{"compound": "antiperovskite Ni3ZnN(111)", "system": "treated as non-magnetic", "method": "PBEsol", "work function [eV]": 5.5}
{"compound": "HgSiSe3(011)", "space_group": "No. 62", "method": "r2SCAN", "surface energy [J/m²]": 0.2}